Within r²SCAN+rVV10, Si/C co-substituted wurtzite AlN (2.08% of cation sites Si, 2.08% of anion sites C) (stress-free, one quasi-random Al47SiCN47 cell, uniform polarization reversal through the layered hexagonal structure) (remark: this method missed its lab check; real films switch at far lower fields) is found to have an intrinsic coercive field from the path's steepest slope (forward) of 32.0 MV/cm and an intrinsic coercive field from the path's steepest slope (backward) of 32.0 MV/cm.